DFT results

| crystal | symmetry | case | theory | calculated smallest direct gap [eV] |
|---|---|---|---|---|
| ScIn$_{2}$AlO$_{6}$ | Cm, no. 8 | (010)-plane biaxial strain: +2% | LDA | 2.381 |